Simulation summary

compound; space group; system; method; remark; result
trigonal CdAuLaSb2; P3m1; -; HSE; -; V/N 29.8 A^3/atom
rhombohedral InZnIrBa; R3m; -; PET-OMAD-S (machine-learned potential); -; "c44 13.42 GPa; Poisson's ratio (Voigt–Reuss–Hill average) 0.367; longitudinal sound velocity v_l (polycrystalline) 3.015 km s⁻¹; polycrystalline transverse sound velocity 1.384 km s⁻¹; Debye temperature (elastic) 158.3 K"
HgSe; P3221; -2.25% uniaxial strain along [1-100], other dimensions held; r²SCAN; -; lowest zone-center optical phonon frequency (negative if imaginary) 29.60 1/cm
orthorhombic Ni3Cu3Pt2; Fmmm; -; rev-vdW-DF2; -; net spin moment 0.12 Bohr magnetons per atom
tetragonal Fe2YP2; I4/mmm; lattice fixed to that of YRu2P2; PET-OMat-S (machine-learned potential); -; lowest zone-center optical phonon frequency (negative if imaginary) 110.5 1/cm
monoclinic ordered Na0.5Li0.5KS; C2; -; GGA-PBEsol; -; "ρ_calc 1.900 g/cm³; average distance from each atom to its closest neighbor 2.620 Å; lattice parameter along the a axis 7.537 Å; lattice parameter b 6.238 Å; c-axis lattice parameter 6.454 Å; β (conventional cell) 97.13 °"
orthorhombic Zn3AuRh2; Cmmm; -; GGA-PBEsol; without LO-TO splitting; ω_max(Γ) 228 1/cm
monoclinic ordered Mg0.75Zn0.25O; C2/m; (010) plane strained biaxially by -1.6%; HSE; -; calculated bandgap 5.30 eV
monoclinic ordered Hf0.5Ti0.5MoN; Pm; -; GGA-PBEsol; -; "lowest zone-center optical phonon frequency (negative if imaginary) 140.4 1/cm; total EPC strength λ 0.471; electron mean free path λ (300 K) 4.928 nm"
Pb4SSe2Te; R3m; -; optB88-vdW; doubtful: it includes the strain energy of another functional's geometry; ΔH_f -0.59 eV/atom
orthorhombic In6CdZn2W3; Fmmm; lattice fixed to that of W3Zn2CdAl6; HSE12; -; calculated bandgap 0.00 eV
trigonal AuPAs; P3m1; -; GGA-PBEsol; -; mean density of states in a window of roughly ±0.2 eV centred on E_F 0.399 states/eV per atom